A chromium dopant on a germanium site (Cr(Ge)) in zinc blende GeSi (ordered configuration, -1 charge state, 3 unpaired spins, carrier scattering excluded, defect density 1e20 cm⁻³) was studied in PBEsol (partly with r²SCAN force constants) + T-matrix and Boltzmann transport (remark: the same calculation in r2SCAN missed its lab check on dopants that give free carriers; leaves out scattering by the defect's spin or reorientation; rough, as its electronic state depends on the k-points; the real, disordered material conducts heat much less well), where its lattice thermal conductivity κ_L at 300 K for a boundary mean free path of 20 nm equals 6.89 W/mK, its lattice thermal conductivity κ_L at 300 K for a boundary mean free path of 100 nm equals 12.9 W/mK and its lattice thermal conductivity κ_L at 300 K for a boundary mean free path of 1000 nm equals 18.3 W/mK.
a regular interfacial Si-N bond at polar 4H-SiC faces covered by nitrided SiO2 (1.2 Å into the 4H-SiC from interface 2, the C face, (000-1), of 4H-SiC against nitrided SiO2, total charge 0, reaction: among the atoms of Si-N + H2O, a step that breaks O-H and forms N-H and Si-O) was studied in r²SCAN+rVV10 + transition-state theory with a kT/h prefactor (remark: one path at one site in one model; a more direct path may be much lower; not checked against measurements), where its log10(k_f/s⁻¹) with zero-point energy correction at 125 °C equals 8.9, its log10(k_f/s⁻¹) with zero-point energy correction at 400 °C equals 10.8, its base-10 logarithm of the reverse rate constant (s⁻¹) including zero-point energy at 125 °C equals 11.0 and its base-10 logarithm of the reverse rate constant (s⁻¹) including zero-point energy at 400 °C equals 12.0.
Within B3LYP-D4/C-PCM, the transition state in the aqueous cleavage of the Ge-Si bond of Ge(SiH3)3-SiH3 (a cluster model of SiGe) by water (helped by H3PO4) (3 further explicit waters, etchant at 1 mol/L, direct path with no adduct; at this point: Ge-O forms, Ge-Si breaks and H transfer) is found to have an internuclear distance of the scissile Ge–Si bond to the leaving group of 2.666 Å, a magnitude of the imaginary vibrational frequency of 1182 cm^-1, a bond-forming Ge–O distance of 2.953 Å and a ∠(forming bond, bond to LG) of 154 °.
Decohesion at a (100) layer of iron atoms substituting for molybdenum in cubic molybdenum (Im-3m) (Γ_Fe = 2.52 nm⁻² (1 per 4 primitive 2D cells), cell charge q = 0, cleaved between atomic planes spaced by 1.58 Å) was studied in PBEsol on rescaled r²SCAN geometries (remark: not checked against measurements; may be of another magnetic state), where its change in unrelaxed cleavage energy per Fe atom with respect to the pristine crystal equals -0.95 eV, its σ_max of the rigid traction–separation curve (estimated at the r²SCAN peak position) equals 41.0 GPa and its relative change in peak traction compared with the pure crystal, estimated at the r2SCAN peak opening equals -2.8 %.
A neutral Zn atom on Al's site in AlAs (001) (clean, c(4x4) beta reconstruction) (lateral cell area of 1.28 nm²) was studied in HSE06-D3(BJ)//r²SCAN+rVV10 (remark: r2SCAN+rVV10 missed its lab check; a carrier lies partly on the slab's underside; its electronic state is in doubt; may include the trapping of the dopant's carrier), where its energy change on moving the solute from the ninth to the third atomic layer (negative if favourable) equals -0.68 eV, its segregation energy from the ninth to the fifth atomic layer (negative if favorable) equals -0.16 eV and its ΔE_seg, 9th → 7th atomic layer (< 0 if favourable) equals -0.02 eV.
A germanium dopant on a zirconium site next to a germanium dopant on a zirconium site (Ge(Zr)–Ge(Zr)) in monoclinic zirconia (P21/c) (charge -1, spin 1/2, about C1 symmetry, nucleus: Ge with 5 O at 1.85 to 1.97 Å, part of the defect, 4.15 Å from the atom with the most spin) was studied in hybrid DFT (HSE06) (remark: this charge is never the stable one; the isotropic part lacks core polarization), where its germanium-73 hyperfine tensor eigenvalue closest to zero equals -2.57 MHz, its germanium-73 hyperfine tensor eigenvalue with the middle absolute value equals -2.62 MHz and its ⁷³Ge A-tensor eigenvalue of largest magnitude equals -2.79 MHz.
Within r²SCAN-D4/SMD//B3LYP-D4, the attack of H3PO4(aq) that breaks the Si–N bond of SiF3-NHSiF3 (a cluster representing silicon nitride) (1 M etchant, 3 more waters treated explicitly, associative channel, distinct from the lowest-lying path found) (remark: this method missed its lab check; ωB97M-V's Si-N barriers are far below those from measured etch rates) is found to have a ΔG‡(25 °C, largest rise from reactants or any earlier minimum) of 39.0 kJ/mol.
Within DFT (r2SCAN), an O atom (bonded to 1 In and 3 Zn; 3.88 Å from the defect) at an O vacancy (charge +2; the missing O was bonded to 3 In and 1 Zn; nearest metals In at 2.2 Å, Zn at 2.2 Å, In at 2.5 Å, In at 2.5 Å and Zn at 3.2 Å) in In-Zn-O in the amorphous phase (In:Zn at. ratio 1:2) (remark: not checked against measurements; a learned potential made the glass; includes a lasting rearrangement of the glass; without the cell's charged background, about 0.2 eV higher per unit of positive charge; with the core hole its sign may differ) is found to have an initial-state O 1s core-level binding energy shift relative to the O average in the defect-free film of 0.31 eV and an initial-state ΔBE(O 1s) vs. the same atom without the defect of 0.05 eV.
Within DFT (LDA), wurtzite AlN:Y with 16.7% cation substitution and Y columns running along the c axis (zero stress, Al40Y8N48 supercell, lowest-energy unconstrained polarization switching path found for 48 formula units) (remark: not checked against measurements) is found to have a transition-state energy for polarization switching, relative to the initial polar state of 77.2 meV per formula unit.
the reaction Si2H6* → SiH3SiH2* + H* on Si-terminated tetragonal WSi2(112) precovered with 16.9 F per nm² (1.24 nm² cell) was studied in harmonic transition-state theory on r²SCAN+rVV10//rev-vdW-DF2 (remark: the same calculation in rev-vdW-DF2 missed its lab check on clean surfaces' barriers; the layer has a lower arrangement that the search missed; the surface itself rearranges; counts from the reactant's rearranged layer; the top may be too high, as its layer is in a higher form than the reactant's; may include a further rebuilding of the surface), where its log10 of the reactive uptake coefficient at 300 °C, excluding site blocking by the layer equals -13.1.
gaseous InMe2(CH2SiMe3) (name: dimethyl(trimethylsilylmethyl)indium) was studied in binary-encounter-Bethe (BEB) theory on G0W0 levels//ωB97X-D3(BJ) (remark: this method missed its lab check), where its maximum total electron-impact ionization cross section equals 27.7 Å².
Within DFT (r2SCAN), a nitrogen dopant on a phosphorus site next to an interstitial hydrogen atom (N(P)–H(i)) in zinc blende indium phosphide (F-43m) (charge +1, C3v symmetry, atom: the defect's N, with 1 H and 3 In as neighbours) is found to have a single-atom spring constant k_max along the stiffest direction with all other atoms clamped of 41.9 eV/Å², a middle eigenvalue of the on-site force-constant matrix with all other atoms held fixed of 10.4 eV/Å² and an on-site force constant along the softest direction (all other atoms fixed) of 10.3 eV/Å².